Computed values

Calculations on HgZrI<sub>4</sub> in C2/c with r²SCAN+rVV10 yield an atomic volume of 43.0 Å³ per atom. With r2SCAN, we obtain for Pb<sub>2</sub>UO<sub>2</sub>(PO<sub>4</sub>)<sub>2</sub> in P-1 an electron DOS effective mass of 30 m0, a N<sub>c</sub> at 300 K of 4.2e+21 cm⁻³, a gap to the next-higher conduction band of 0.07 eV, a valence-band hole effective mass of 3.1 m0, a valence band DOS mass of 5.1 m0 and a hole effective density of states (Nv) at 300 K of 2.9e+20 cm⁻³. With r2SCAN, we obtain for PtCuAu<sub>2</sub> in P4mm a real part of the dielectric function at 633 nm of -11 and a dielectric loss factor ε″ at 633 nm wavelength of 16. Calculations on Mg<sub>3</sub>MnPd<sub>4</sub> in P4/mmm with r2SCAN yield a worst-axis ρ<sub>0λ</sub> of 17.5 ×10⁻¹⁶ Ω m². With r2SCAN, we obtain for Ti3TaN in C2/m a bulk modulus B<sub>0</sub> of 173 GPa. With r2SCAN, we obtain for Sr<sub>8</sub>PtIn<sub>2</sub> in C2/m an average Bader charge of Sr of 1.09 e, an average Bader charge of Pt of -3.13 e and an average Bader charge of In of -2.78 e. With r2SCAN, we obtain for Sr<sub>3</sub>Ag<sub>3</sub>Ga in C2/m a minimum Ag–Ga interatomic distance of 2.64 Å, an Ag–Ag nearest-neighbor distance of 2.84 Å and a minimum Sr–Ag interatomic distance of 3.27 Å. Calculations on LiRhH<sub>3</sub> in Pm-3m with r2SCAN yield an EFG tensor eigenvalue V<sub>zz</sub> for Li of 0.00 ×10²¹ V/m², an EFG tensor eigenvalue V<sub>zz</sub> for Rh of 0.00 ×10²¹ V/m², an EFG tensor eigenvalue V<sub>zz</sub> for H of 1.62 ×10²¹ V/m², an EFG asymmetry (H) of 0.00, an absolute value of eQV_zz/h at the hydrogen nucleus of 0.112 MHz and a highest pure quadrupole resonance frequency of hydrogen of 0.084 MHz.